DFT results

Q: What does HSE give for Cs2AlH4F (space group P4/mmm)?
A: The formation enthalpy is -0.86 eV atom⁻¹.